perovskite-phase BaTiO3 with Na occupying 1 of the Ba sites and Nb occupying 1 of the Ti sites in 8 formula units, single quasirandom atomic arrangement, relaxed to σij = 0 by DFT-LDA (remark: not checked against measurements) → total energy minus the combined energy of 0.875 BaTiO3 and 0.125 NaNbO3, each in the perovskite structure 37.8 meV per formula unit
the gas-phase ion-pair formation e⁻ + SiF3(iPr-amd) → SiF2(iPr-amd)⁺ + F⁻ + e⁻, iPr-amd: N,N'-diisopropylacetamidinato by r2SCAN-D4//ωB97X-D3(BJ) (remark: not checked against measurements) → reaction threshold energy from thermochemistry at 0 K 8.14 eV
2H-aluminum nitride, yttrium-on-aluminum substitution next to interstitial hydrogen, charge +1, Cs symmetry, atom: the defect's H, with 1 N as neighbours by r2SCAN meta-GGA → on-site force constant along the stiffest axis (all other atoms fixed) 39.0 eV/Å², self-force constant along the middle principal axis with the rest of the lattice frozen 3.55 eV/Å², lowest eigenvalue of the single-atom Hessian (all other atoms frozen) 3.02 eV/Å², harmonic zero-point energy difference (H minus D) 91 meV
Si(100)-(2×1) with 0.5 ML OH and 0.5 ML H, one of each on every dimer, OH on the same side of every dimer in the row, recoil ejection of SiH from the surface, entire SiH fragment knocked perpendicularly away from the surface, initially held by 3 Si–Si bonds with its Si atom 2.04 Å lower than the highest atom, lateral cell area 1.18 nm², 0 K by r2SCAN molecular dynamics (remark: not checked against measurements) → estimated outward kinetic energy Ek retained by SiH after ejection by a recoil of 9.598 eV 0.90 eV
baddeleyite-type hafnium oxide, nitrogen-on-oxygen substitution next to interstitial lithium, charge +1, spin 1/2, on the O site with 3 Hf at a mean 2.08 Å, about C1 symmetry, nucleus: Hf with 6 O at 2.07 to 2.23 Å, 1 N at 2.15 Å and 1 Li at 2.46 Å, 2.15 Å from the atom with the most spin by HSE06 hybrid DFT (remark: this charge is never the stable one) → net spin within the atom's Voronoi cell -0.005 electrons, PAW-sphere p spin population of the atom -0.001 electrons, Nd↑ − Nd↓ in the atom's PAW sphere -0.008 electrons
amorphous In-Zn oxide (In:Zn = 1:1), O atom (bonded to 2 In and 2 Zn; 3.00 Å from the defect) at an O vacancy holding two H (charge +2; as one H on metal and a hydroxyl; the missing O was bonded to 3 In and 1 Zn; nearest metals Zn at 1.8 Å, In at 2.2 Å, In at 2.3 Å, In at 2.8 Å and In at 3.0 Å) by HSE06 on r2SCAN geometries (remark: such values missed their lab check; a learned potential made the glass) → ¹⁷O QCC (C_Q) 1.52 MHz
amorphous 3:1:2 indium-gallium-zinc oxide, O atom (bonded to 1 In, 1 Ga and 1 Zn; 2.18 Å from the defect) at interstitial H (charge +1; as a hydroxyl; nearest metals Zn at 2.3 Å, Zn at 2.5 Å, Zn at 2.8 Å, Ga at 3.1 Å and Zn at 3.1 Å) by LAK on r2SCAN geometries (remark: such values missed their lab check; a learned potential made the glass) → ¹⁷O QCC (C_Q) 4.00 MHz
initially bare Co(0001), after adsorbing 4.8 Cl per nm², removal of one surface atom as CoCl3(g), 0.63 nm² cell by rev-vdW-DF2//r2SCAN+rVV10 (remark: not checked against measurements; an upper bound) → E_rem, lowest value among the sites found, any ligands sourced from the surface 6.81 eV
vitreous Ta2O5, one Kr atom, at one cell's bottleneck, in a ring of 6 Ta and 6 O atoms, centred 1.67 Å from the nearest atom of the undisturbed glass, closest contact Kr to O 2.55 Å by PBE0-D3(BJ) on r2SCAN+rVV10 geometries (remark: not checked against measurements; a learned potential made the glass; bonds of the glass change; the energy may include a settling of the glass) → permeation barrier (highest point on the lowest-barrier path through the glass, relative to the free gas) 3.41 eV, migration energy Em (deepest site to the peak of the lowest-barrier path across the glass) 2.81 eV
gaseous Zr(OMe)4(NHMe2), name: (dimethylamine)tetramethoxozirconium by ωB97X-D3(BJ) → ∠(O–Zr–O)_max 118 degrees
amorphous 1:2:1 indium-gallium-zinc oxide, interstitial H (charge -1; with two electrons trapped on metals) by r2SCAN meta-GGA (remark: not checked against measurements; a learned potential made the glass; with the core hole its sign may differ; some sites may ionize in a larger cell; most sites include a lasting rearrangement of the glass; most sites are probably less stable than at charge +1) → 1σ dispersion of the initial-state O 1s binding energy shift among 33 sites, averaged per site over O within 4 Å of the defect excluding hydroxyls, relative to the same atoms without the defect 0.11 eV
Ru(0001) with hcp-site O at one-quarter-monolayer coverage in a (2×2) arrangement, band of the C-C stretch of CH bonded to two C and Pt (mixed with the bend of CH bonded to two C and Pt; C-C stretch of CH3 bonded to C; the 3rd highest in wavenumber of 3 such; one mode per cell) at the reacting site after the step Pt(MeCp)Me3 → Pt(MeCp)Me2* + Me*, 1.0 nm² supercell by rev-vdW-DF2 (remark: not checked against measurements; the product may have lower forms) → infrared intensity per cell for polarization perpendicular to the surface 1.0 km/mol